First-principles data

D022 TiAl3 (space group I4/mmm), -1.6% uniaxial strain along [110]; LDA; softest optical mode frequency at q = 0 (negative if unstable) 205.0 1/cm